{"compound": "the gas-phase ion-pair formation e⁻ + ZrMeCl2 → ZrCl2⁺ + CH3⁻ + e⁻", "method": "ωB97M-V//ωB97X-D3(BJ)", "remark": "not checked against measurements", "thermochemical threshold energy at 0 K [eV]": 10.32}
{"compound": "cubic BAs", "system": "cobalt substitutional on boron, q = -1, S = 3/2, without phonon–carrier scattering, n_def = 1×10²⁰ cm⁻³", "method": "PBEsol (partly with r2SCAN force constants) + T-matrix and Boltzmann transport", "remark": "the same calculation in r2SCAN missed its lab check on dopants that give free carriers; leaves out scattering by the defect's spin or reorientation; from a small supercell, whose images affect the defect strongly", "lattice thermal conductivity at 200 K [W/(m K)]": 217, "lattice thermal conductivity at 400 K [W/(m K)]": 135, "lattice thermal conductivity at 600 K [W/(m K)]": 104}
{"compound": "InGaZnO4 (amorphous, low density, 5.53 g/cm³)", "system": "O atom (bonded to 2 In and 1 Zn; 3.99 Å from the defect) at interstitial H (charge +1; as a hydroxyl; nearest metals In at 2.6 Å, In at 2.6 Å, Zn at 2.8 Å, Ga at 3.0 Å and Ga at 3.0 Å)", "method": "HSE06 on r2SCAN geometries", "remark": "such values missed their lab check; a learned potential made the glass", "quadrupole coupling C_Q of ¹⁷O [MHz]": 4.14}
{"compound": "isolated neutral Cd–Os atom pair", "system": "lowest-energy spin-unrestricted solution found", "method": "scalar-relativistic r2SCAN", "expectation value of S² (0.4 Å apart)": 6.01, "expectation value of S² (0.45 Å apart)": 2.01, "expectation value of S² (0.5 Å apart)": 0.80, "expectation value of S² (0.6 Å apart)": 0.84, "expectation value of S² (0.7 Å apart)": 0.00, "expectation value of S² (0.8 Å apart)": 2.01}
{"compound": "HfSiO4", "space_group": "I41/amd, No. 141", "system": "hafnium vacancy, charge -1, spin 1/2, about C1 symmetry, nucleus: Hf with 8 O at 1.97 to 2.36 Å, 2.36 Å from the atom with the most spin", "method": "r2SCAN on HSE06 geometries", "remark": "this charge is never the stable one; the isotropic part lacks core polarization", "isotropic ¹⁷⁷Hf hyperfine coupling a [MHz]": -12.1, "axial ¹⁷⁷Hf hyperfine coupling b (A∥ = a + 2b) [MHz]": -0.49}
{"compound": "amorphous In-Ga-Zn oxide (In:Ga:Zn = 3:1:2)", "system": "In atom (bonded to 4 O and 1 H; to 5 O without the defect; 1.94 Å from the defect) at an O vacancy holding one H (charge +1; as H on metal; the missing O was bonded to 3 In and 1 Ga; nearest metals In at 2.0 Å, In at 2.2 Å, In at 2.3 Å, Ga at 2.8 Å and Zn at 3.2 Å)", "method": "DFT (r2SCAN)", "remark": "not checked against measurements; a learned potential made the glass; without the cell's charged background, about 0.2 eV higher per unit of positive charge; with the core hole its sign may differ", "initial-state In 1s binding-energy shift (relative to its element's mean in the defect-free film) [eV]": 0.49, "initial-state In 1s binding-energy shift (relative to the same atom without the defect) [eV]": 0.24}
{"compound": "ScAl7N8", "space_group": "Cm", "system": "interstitial C, an ordered alloy", "method": "r2SCAN with HSE06 band edges", "remark": "a lower state may be missing", "highest stable charge [e]": 4, "lowest stable charge [e]": -2}
{"compound": "gas-phase dissociation GaMe2Et⁺ → GaMeEt + CH3⁺", "method": "ωB97M-V//ωB97X-D3(BJ)", "remark": "not checked against measurements", "dissociation energy at 0 K [eV]": 4.86}
{"compound": "hydroxylated cubic bixbyite In2O3(111) with 3.4 bridging OH groups per nm²", "system": "reaction O-H* + SiMe3(NMe2) → O-SiMe3* + HNMe2 (first ligand exchange), periodic surface cell, 1.78 nm²", "method": "rev-vdW-DF2//r2SCAN+rVV10", "remark": "r2SCAN+rVV10 missed its lab check on barriers; a lower path may exist; the saddle may be that of another motion", "activation barrier (from the adsorbed state) [eV]": 0.78, "transition-state energy (relative to the separated reactants) [eV]": -0.10, "reverse barrier (from the adsorbed products) [eV]": 0.59, "overall barrier (largest rise from any state to a later one, desorption included) [eV]": 0.78}
{"compound": "VSi2", "space_group": "P6222", "system": "(10-12) surface, outer planes as cut: Si2/Si/VSi/V at depths of 0.0/0.4/0.8/1.2 Å", "method": "r2SCAN+rVV10//rev-vdW-DF2", "remark": "not checked against measurements", "surface energy (at mid-range chemical potentials) [J/m2]": 2.35}
{"compound": "AlN(10-10), with one NH2 on each top Al and one H on each top N", "system": "reaction N-AlMe(OiPr)* + NH2 → N-AlMe(OCMe2)* + NH3 (hydrogen abstraction by a radical; following N-H* + AlMe2(OiPr) → N-AlMe(OiPr)* + CH4; the grafted Al is bonded to one N and one NH2 of the surface), 0.93 nm² cell", "method": "r2SCAN+rVV10", "remark": "not checked against measurements", "reaction energy (from the separated reactants to the separated products) [eV]": -0.78, "reaction energy (from the separated reactants to the adsorbed products, before desorption) [eV]": -1.07, "desorption energy of the gaseous product [eV]": 0.28}
{"compound": "isolated neutral Li–Kr atom pair", "system": "lowest-energy spin-unrestricted solution found", "method": "scalar-relativistic r2SCAN", "expectation value of S² (1.4 Å apart)": 0.75, "expectation value of S² (1.5 Å apart)": 0.75, "expectation value of S² (1.6 Å apart)": 0.75, "expectation value of S² (1.8 Å apart)": 0.75, "expectation value of S² (2 Å apart)": 0.75, "expectation value of S² (2.2 Å apart)": 0.75}
{"compound": "the reaction RhCl(CO)2* → Rh(CO)2* + Cl* on Si-terminated MnP-type RhSi(011) (axes b < a < c)", "method": "harmonic transition-state theory on RPBE//rev-vdW-DF2", "remark": "it probably has a faster way to split", "log10 of the forward rate constant in s⁻¹ (200 °C)": 12.4, "log10 of the forward rate constant in s⁻¹ (300 °C)": 12.5, "log10 of the forward rate constant in s⁻¹ (400 °C)": 12.6, "log10 of the backward rate constant in s⁻¹ (300 °C, per site at unit coverages)": 3.3, "log10 of the reaction probability per collision from the gas (300 °C)": 0.0}
{"compound": "indium gallium oxide (amorphous, 3 In per 1 Ga)", "system": "In atom (bonded to 5 O; 3.77 Å from the defect) at an O vacancy (charge 0; the missing O was bonded to 3 In; nearest metals In at 1.7 Å, In at 2.0 Å, In at 2.1 Å, In at 3.7 Å and In at 3.7 Å)", "method": "DFT (r2SCAN)", "remark": "not checked against measurements; a learned potential made the glass; the structure isn't a minimum in HSE06; it may ionize in a larger cell; with the core hole its sign may differ", "initial-state In 1s binding-energy shift (relative to its element's mean in the defect-free film) [eV]": 0.10, "initial-state In 1s binding-energy shift (relative to the same atom without the defect) [eV]": 0.06}
{"compound": "gaseous CH3", "method": "ωB97M-V//ωB97X-D3(BJ)", "ground-state spin multiplicity": 2}
{"compound": "β-Si3N4(0001) (6.0 NH2/nm², 6.0 NH/nm²)", "system": "C atom (in C2H5Zn; bonded to 2 H, C and Zn) of the adsorbed product of the step N-H* + ZnEt2 → N-ZnEt* + C2H6, coverage = 0.67/nm2", "method": "PBEsol ΔSCF on r2SCAN+rVV10 geometries", "remark": "its lab check passed, but had no case like this; the product may have lower forms", "core-level C 1s binding energy (from the vacuum level of the adsorbate-free surface, calibrated to one measured line) [eV]": 287.60}
{"compound": "antiparallel WSe2/MoSe2 van der Waals bilayer with stacking sequence AbA/CbC (bottom layer first)", "system": "stacking labeled bottom to top, anions in uppercase, strained to a common lattice constant, applied out-of-plane field D/ε0, positive upward, fixed atomic positions", "method": "r2SCAN+rVV10", "remark": "not checked against measurements", "computed band gap at 2 V/nm [eV]": 1.466}
{"compound": "indium gallium oxide (amorphous, 1 In per 5 Ga)", "system": "Ga atom (bonded to 6 O at 1.88 to 2.07 Å), pristine, quenched model 1", "method": "LAK on r2SCAN geometries", "remark": "such values missed their lab check; a learned potential made the glass", "quadrupole coupling C_Q of ⁷¹Ga [MHz]": -9.8}
{"compound": "CF2OH + F channel of gas-phase CF3OH dissociation", "system": "parent molecule: trifluoromethanol", "method": "ωB97M-V//ωB97X-D3(BJ)", "remark": "not checked against measurements", "bond dissociation energy at 0 K [eV]": 5.50}
{"compound": "the reaction cyclo[CCCH(O)CHCHCH]* → CHCHCHCCCHO* on Mo(110)", "method": "harmonic transition-state theory on optB88-vdW//rev-vdW-DF2", "remark": "the same calculation in rev-vdW-DF2 missed its lab check on barriers", "log10 of the forward rate constant in s⁻¹ (200 °C)": 4.6, "log10 of the forward rate constant in s⁻¹ (300 °C)": 6.2, "log10 of the forward rate constant in s⁻¹ (400 °C)": 7.3, "log10 of the backward rate constant in s⁻¹ (300 °C)": -1.4}
{"compound": "gas-phase dissociative electron attachment e⁻ + Pt(MeCp) → Pt + MeCp⁻", "method": "B2GP-PLYP-D3(BJ)//ωB97X-D3(BJ)", "remark": "not checked against measurements; a ground state's spin is unsure", "thermochemical threshold energy at 0 K [eV]": 1.13}
{"compound": "amorphous indium gallium zinc oxide with an atomic ratio of In:Ga:Zn = 5:1:3", "system": "O atom (bonded to 3 In and 1 Zn; 2.76 Å from the defect) at interstitial H (charge +1; as a hydroxyl; nearest metals Zn at 2.4 Å, In at 2.7 Å, In at 2.9 Å, In at 2.9 Å and In at 2.9 Å)", "method": "LAK on r2SCAN geometries", "remark": "such values missed their lab check; a learned potential made the glass; includes a lasting rearrangement of the glass", "quadrupole coupling C_Q of ¹⁷O [MHz]": 2.96}
{"compound": "wurtzite ZnO containing 50 at.% magnesium relative to total cations", "system": "film orientation (0001), -3% biaxial strain, single quasi-random Zn24Mg24O48 supercell, mono-domain", "method": "r2SCAN+rVV10", "remark": "not checked against measurements", "elastic constant C11 [GPa]": 219, "elastic constant C12 [GPa]": 133, "elastic constant C13 [GPa]": 113, "elastic constant C33 [GPa]": 254, "elastic constant C44 [GPa]": 35}
{"compound": "gas-phase electron-impact dissociative ionization e + SFBr → SBr⁺ + F + 2e", "method": "CCSD(T)//ωB97X-D3(BJ)", "remark": "not checked against measurements", "thermochemical threshold energy at 0 K [eV]": 12.77}
{"compound": "Σ31 (7-32)[11-2] symmetric tilt grain boundary in bcc Ta", "method": "DFT (r2SCAN)", "radius of the largest interstitial hole, to the nearest nucleus [Å]": 2.16}
{"compound": "SiH2 on Ru(0001) precovered with 0.25 ML O in hcp sites, (2×2) cell", "system": "associative (non-dissociative) adsorption at 0.99 nm⁻²", "method": "r2SCAN+rVV10", "remark": "a bond of the surface opens", "net Bader charge on the adsorbate [e]": 1.12, "work function change on adsorption [eV]": 0.07}
{"compound": "dissociation of adsorbed SiHCl3 into adsorbed SiHCl2 and adsorbed Cl on the Si-terminated (021) surface of C49-TiSi2 (indexed with a < c < b)", "method": "harmonic transition-state theory on rev-vdW-DF2", "remark": "this method missed its lab check on barriers; a lower path, on which other bonds change too, may exist; the saddle is mainly another motion than the bond's breaking; further bonds break past the saddle", "log10 of the forward rate constant in s⁻¹ (200 °C)": 7.7, "log10 of the forward rate constant in s⁻¹ (300 °C)": 8.5, "log10 of the forward rate constant in s⁻¹ (400 °C)": 9.0, "log10 of the backward rate constant in s⁻¹ (300 °C, per site at unit coverages)": -1.8, "log10 of the reaction probability per collision from the gas (300 °C)": -4.8}
{"compound": "Si(100)-2×1 surface saturated with H–Si–Si–NH2 dimers, all oriented the same way within a row", "system": "Mo atom (in ClMoO2; bonded to 2 O and Cl, and to N of the surface) of the adsorbed product of the step N-H* + MoO2Cl2 → N-MoO2Cl* + HCl, coverage = 0.85/nm2", "method": "r2SCAN on r2SCAN+rVV10 geometries", "remark": "the product may have lower forms; less sure, as electrons probably drifted into a level that the hole pulls down", "Bader charge of Mo (with the core hole, counting its charge) [e]": 2.09, "adsorbate's gain of Bader electrons with the core hole (which overstates the charge transfer)": 0.73}
{"compound": "gaseous MoCp2(OH)2⁺", "system": "doublet, cation of: bis(cyclopentadienyl)dihydroxomolybdenum", "method": "ωB97X-D3(BJ)", "highest Hirshfeld spin population on one cyclopentadienyl ligand": 0.03, "Hirshfeld spin population on each hydroxo ligand": 0.08}
{"compound": "surface decomposition of AlFI3* to AlFI2* + I* on the Al termination of Al3Ti(110)", "method": "harmonic transition-state theory on optB88-vdW//rev-vdW-DF2", "remark": "the same calculation in rev-vdW-DF2 missed its lab check on barriers", "log10 of the forward rate constant in s⁻¹ (200 °C)": 6.4, "log10 of the forward rate constant in s⁻¹ (300 °C)": 7.5, "log10 of the forward rate constant in s⁻¹ (400 °C)": 8.3, "log10 of the backward rate constant in s⁻¹ (300 °C, per site at unit coverages)": 0.9}
{"compound": "the reaction TiNF* + H* → TiN* + HF* on N/Ti-terminated TiN(100)", "method": "harmonic transition-state theory on rev-vdW-DF2", "remark": "this method missed its lab check on barriers; freeing the products takes more than this barrier; a reactant or product has no intact minimum", "log10 of the forward rate constant in s⁻¹ (200 °C, per site at unit coverages)": -7.9, "log10 of the forward rate constant in s⁻¹ (300 °C, per site at unit coverages)": -4.2, "log10 of the forward rate constant in s⁻¹ (400 °C, per site at unit coverages)": -1.7}
{"compound": "one additional O atom incorporated in an amorphous Ta2N matrix", "system": "energetically most favourable site in one cell, with tantalum neighbours 2.07, 2.11, 2.12 and 2.14 Å away, ZPVE omitted", "method": "DFT (r2SCAN)", "remark": "not checked against measurements; the glass itself settled at a site, which makes this unsure; a learned potential made the glass", "solution energy at the most stable site (per atom, from triplet O2 gas) [eV]": -4.28}